First-principles data

ScSbTi4O11 in Cm, no. 8
functional: PBE0
calculated band gap: 3.6 eV

K3H2F in P-3m1, no. 164
functional: PBE0
calculated band gap: 5.4 eV